1. reaction TiCpCl3* → Ti(cyclo[CCHCHCHCH])Cl3* + H* on Al-terminated γ-TiAl(110) precovered with 6.6 H per nm², slab area 1.37 × 10⁻¹⁴ cm² per cell: harmonic transition-state theory on RPBE//rev-vdW-DF2 (remark: the layer rearranges into a lower form than its reference; the layer has a lower arrangement that the search missed; counts from the reactant's rearranged layer; the top may be too high, as its layer is in a higher form than the reactant's; may be too fast, as any rise to the separated fragments isn't counted) log10 of the forward rate coefficient in s⁻¹ at 200 °C -2.7, log10 of the forward rate coefficient in s⁻¹ at 300 °C -0.1, log10 of the forward rate coefficient in s⁻¹ at 400 °C 1.8
2. amorphous indium zinc oxide with an atomic In:Zn ratio of 1:3, O atom (neighbours Zn at 1.81 Å (which has 3 O), Zn at 1.88 Å (4 O), Zn at 2.06 Å (4 O), Zn at 2.07 Å (4 O); 2.76 Å from the defect) at an O vacancy (charge +2; the missing O was bonded to 1 In and 3 Zn; nearest metals Zn at 2.4 Å, In at 2.4 Å, Zn at 2.5 Å, Zn at 2.7 Å and Zn at 2.9 Å): HSE06 on r2SCAN geometries (remark: such values missed their lab check; a learned potential made the glass) ¹⁷O quadrupolar coupling constant C_Q 3.97 MHz, quadrupolar asymmetry parameter η$_Q$ 0.55
3. Cu6Sn5 in C2/c, η′-phase structure, axes b < c < a, β = 98°, in shear on (100) along [010], other stresses relaxed: GGA-PBEsol (remark: not checked against measurements; earlier instabilities weren't tested) engineering shear strain γ$_m$ corresponding to the stress maximum 19.7 %
4. layered hexagonal (held flat) AlN with C on 4.17% of the anion sites and O on 4.17% of the anion sites, stress-free, Al48C2N44O2 cell: HSE06 on r2SCAN+rVV10 geometries (remark: not checked against measurements) VBM relative to wurtzite, aligned at the anions 0.65 eV, E$_{CBM}$ − E$_{CBM}$(wurtzite), aligned at the anions 0.39 eV
5. reactant complex of the gas-phase protolysis Rh(hfac)(CO)2 + N2H4 → Rh(NH2NH)(CO)2 + Hhfac, singlet; Hhfac: hexafluoroacetylacetone (enol), hfac: hexafluoroacetylacetonate: ωB97X-D3(BJ) Rh–O separation for the bond that undergoes scission in the reaction 2.08 Å, Mayer bond index of the Rh-O bond that the reaction cleaves 0.40, H–N separation for the bond that undergoes scission in the reaction 1.02 Å, Mayer bond index of the H-N bond that the reaction cleaves 0.99, Rh-N bond distance (bond that forms during the reaction) 2.12 Å, Mayer bond order (MBO) of the Rh–N bond created during the reaction 0.48
6. GaAlAs$_2$ (P-4m2) doped with zinc to 6.8×10²⁰ cm⁻³ (6.25% of the gallium sites), chemically ordered alloy, periodic neutral impurities, r2SCAN lattice of the undoped host, spin-orbit coupling neglected: HSE06 on r2SCAN geometries (remark: not checked against measurements) Γ-valley energy relative to the conduction band minimum in the undoped host 0.051 eV, Γ-valley energy relative to the conduction band edge (doped minus undoped) 0.009 eV, conduction valley energy at k = 0.94·M (from Γ) relative to the CBM in the undoped host 0.254 eV, doping-induced change in the energy of the conduction valley at 0.94 of the way along Γ→M relative to the CBM -0.011 eV
7. trigonal Ni$_2$Al$_3$ in P$\bar{3}$m1, Nb diffusion by exchange with a vacancy, Ni-site substitutional–vacancy pair, vacancy also on the Ni site: RPBE on r2SCAN geometries (remark: not checked against measurements; may not be converged with the cell's size) impurity–vacancy binding energy (positive if attractive) 1.31 eV
8. amorphous In-Ga-Zn-O (In:Ga:Zn = 3:1:2), In atom (bonded to 5 O; 2.76 Å from the defect) at interstitial H (charge -1; as a hydroxyl; nearest metals Zn at 2.6 Å, In at 2.8 Å, Ga at 2.8 Å, In at 2.8 Å and Zn at 2.9 Å): r²SCAN (remark: such values missed their lab check, which had only other elements; a learned potential made the glass; it may ionize in a larger cell; metals trap two of the electrons, and in HSE06 such forms are almost never as stable as charge +1) C_Q(¹¹⁵In) -126 MHz, quadrupolar asymmetry parameter η$_Q$ 0.72
9. decomposition of surface-bound N₂H₄ to surface-bound NH₂NH and H on Mo(321) with 10.8 coadsorbed F atoms per nm², slab cell with a surface area of 1.11 nm²: harmonic transition-state theory on optB88-vdW//rev-vdW-DF2 (remark: the same calculation in rev-vdW-DF2 missed its lab check on clean surfaces' barriers; any barrier to entering the layer is left out) log10 of the unblocked reaction probability per gas-surface encounter at 300 °C (no blocking by the layer) -0.4
10. amorphous In-Ga-Zn-O (In:Ga:Zn = 1:4:1), O atom (bonded to 2 Ga and 2 Zn; 2.64 Å from the defect) at an O vacancy holding one H (charge +1; as H on metal; the missing O was bonded to 1 In, 1 Ga and 2 Zn; nearest metals Zn at 1.9 Å, Zn at 1.9 Å, In at 2.2 Å, Ga at 2.5 Å and Ga at 3.6 Å): HSE06 on r2SCAN geometries (remark: such values missed their lab check; a learned potential made the glass) ¹⁷O quadrupolar coupling constant C_Q 4.56 MHz
11. tetragonal germania, pair made of a substitutional Al impurity at the Ge site and a substitutional N impurity at the O site, charge +1, spin 1/2, about C1 symmetry, nucleus: Ge with 5 O at 1.84 to 1.92 Å and 1 N at 1.94 Å, 1.94 Å from the atom with the most spin: r2SCAN on HSE06 geometries (remark: this charge is never the stable one; the sign means little, as η is near 1) nuclear quadrupole coupling constant C$_Q$ of ⁷³Ge -23.2 MHz
12. solid Hf(C5Me5)2H2, molecular crystal, space group P21212, 8 formula units per primitive cell, hypothetical packing copied from the Zr analogue: rev-vdW-DF2 density ρ 1.626 g/cm³, length of the shortest crystallographic axis 15.238 Å, intermediate lattice parameter 15.524 Å, longest lattice parameter 15.571 Å
13. β-Si$_3$N$_4$(0001) surface with 6.0 NH$_2$ and 6.0 NH groups per nm², etch step (*N)2(*NH)SiF + HF(g) + H2O(g) → (*N)(*NH)SiF2 + *NH + H2O(g) (HF breaking the Si-N back bond (to *N), with H2O as the proton's relay), periodic surface cell, 1.50 nm² in area: ωB97M-V//r2SCAN+rVV10 (remark: r2SCAN+rVV10 missed its lab check on barriers; a barrierless path may exist; a better way to the gas may need less; a higher saddle may lie on the way; the saddle covers only a later part of the step) overall barrier including desorption (largest rise from any state to a later one) 1.34 eV
14. gaseous GeOF2, name: difluorooxogermanium: binary-encounter-Bethe (BEB) theory on G0W0 levels//ωB97X-D3(BJ) (remark: not checked against measurements) k$_{iz}$ (Maxwellian, T$_e$ = 2 eV) 4.6e-17 m³/s, k$_{iz}$ (Maxwellian, T$_e$ = 3 eV) 5.5e-16 m³/s, k$_{iz}$ (Maxwellian, T$_e$ = 5 eV) 4.9e-15 m³/s, k$_{iz}$ (Maxwellian, T$_e$ = 10 eV) 3.3e-14 m³/s
15. the second transition state in the aqueous cleavage of the Si-O bond of Si(CH2CH2CF3)(CH3)2-OSiH3 (a cluster model of a silylated oxide or low-k film) by HF2⁻, 3 further explicit waters, etchant at 1 mol/L, associative path; at this point: Si-O breaks and H transfer: B3LYP-D4/C-PCM Si-O bond distance (bond to the leaving group) 2.336 Å, magnitude of the unstable-mode frequency 108 cm⁻¹
16. gas-phase protolysis Si(CH3)3(N(CH3)2) + CH3C(O)OH → Si(CH3)3(OC(CH3)(O)) + HN(CH3)2: ωB97M-V//ωB97X-D3(BJ) Eckart tunneling correction factor for the highest transition state at 100 °C 1, Eckart tunneling correction factor for the highest transition state at 200 °C 1, Eckart tunneling correction factor for the highest transition state at 300 °C 1, Eckart tunneling correction factor for the highest transition state at 400 °C 1
17. otherwise clean GaAs(111)A-2×2, reaction Cl* + H* → HCl(g) (recombinative desorption) at two bonded surface atoms (Ga-Cl and As-H), 1.66 nm² cell: r2SCAN+rVV10 (remark: this method missed its lab check on barriers) reaction barrier 1.12 eV, E$_b$,rev referenced to the adsorbed products 0.27 eV
18. amorphous In-Ga-Zn-O (In:Ga:Zn = 2:1:1), Ga atom (with a share of the trapped electrons; neighbours O at 1.84, 1.87 and 1.88 Å; nearest metal In at 2.64 Å; 1.71 Å from the defect) at an O vacancy with one H 2.3 Å away (charge -1; as H on metal; the missing O was bonded to 1 In and 2 Ga; the metals nearest to the vacant site are Ga at 1.7 Å, In at 1.7 Å, Ga at 2.2 Å, Zn at 3.2 Å and In at 3.2 Å): r2SCAN ΔSCF (remark: not checked against measurements; a learned potential made the glass; it may ionize in a larger cell; metals trap two of the electrons, and in HSE06 such forms are almost never as stable as charge +1; without the cell's charged background, about 0.2 eV higher per unit of positive charge) Ga 2p core-level shift (CLS) from the mean Ga binding energy in the pristine film -0.37 eV
19. surface reaction SiH(CH$_3$)$_3$_ads → Si(CH$_3$)$_3$_ads + H_ads on Ru(0001) with 9.8 × 10¹⁴ cm⁻² of preadsorbed O, slab area 1.02 × 10⁻¹⁴ cm² per cell: harmonic transition-state theory on optB88-vdW//rev-vdW-DF2 (remark: the same calculation in rev-vdW-DF2 missed its lab check on clean surfaces' barriers; any barrier to entering the layer is left out; may be too fast, as any rise to the separated fragments isn't counted) log10 of the unblocked reaction probability per gas-surface encounter at 300 °C (no blocking by the layer) 0.0
20. gas-phase reaction Ru(C2H5)Cp(CO)2 + Si(NH2)(OSiH3)3 → Ru(NHSi(OSiH3)3)Cp(CO)2 + C2H6, second reactant: a molecular model of an amino group on oxide; surface modeled: silicon oxynitride: ωB97M-V//ωB97X-D3(BJ) (remark: not checked against measurements) relative enthalpy ΔH of the singlet TS in step 3 of 3 at 298 K (separated reactants as zero) 30.0 kJ mol⁻¹
21. amorphous In-Zn oxide (In:Zn = 1:5), O atom (neighbours Zn at 1.91 Å (which has 4 O), Zn at 1.97 Å (4 O), Zn at 2.02 Å (4 O), In at 2.25 Å (6 O)), defect-free, quenched sample 1, 1 eV broadening, energy scale calibrated to ZnO's measured peak: r2SCAN with half a core hole (remark: not checked against measurements; a learned potential made the glass) O K-edge XANES peak height (absolute cross section, peak 1 of 4) 1.05 Mb, peak absorption cross section at the oxygen K edge (2nd peak out of 4) 1.05 Mb, oxygen K-edge X-ray absorption cross section at peak 3 of 4 0.79 Mb, σ$_{abs}$ at the 4th of 4 O K-edge maxima 0.46 Mb
22. a-HfO$_2$ with OH coverage of 6.7 nm⁻², Al atom (in C6H19AlN3; bonded to 3 N, and to O of the surface) of reacted Al(NMe2)3 (turned into C6H19AlN3 (with H from the slab, on Hf and O)), adsorbed at an areal density of 0.84/nm²: PBEsol ΔSCF on r2SCAN+rVV10 geometries (remark: not checked against measurements; one small patch, and a learned potential made the glass; other products may be lower) core-level Al 2p3/2 binding-energy shift (relative to Al bonded to 3 N in gaseous Al(NMe2)3) -0.05 eV
23. wurtzite AlN in P63mc, Mg on Al's site next to S on N's site, charge +1, spin 1/2, about Cs symmetry, nucleus: S with 3 Al at 2.19 to 2.22 Å and 1 Mg at 2.35 Å, part of the defect, 3.16 Å from the atom with the most spin: DD-PBE0 on HSE06 geometries (remark: the isotropic part lacks core polarization) isotropic hyperfine parameter a for ³³S 9.24 MHz, b(³³S) [A∥ = a + 2b] 6.21 MHz
24. gas-phase ion-pair formation e⁻ + Cr(CO)5(SMe2) → Cr(CO)5⁻ + Me2S⁺ + e⁻: ωB97M-V//ωB97X-D3(BJ) (remark: not checked against measurements) thermochemical onset at 0 K 8.00 eV